Simulation summary

According to PET-OMat-S (machine-learned potential), intermetallic Ti5VIr6 (Immm) has an E_form of -0.83 eV per atom.
At the PET-OMAD-S (machine-learned potential) level, ordered W0.25Mo0.75C (Pmn21) shows an E_form of -0.23 eV per atom.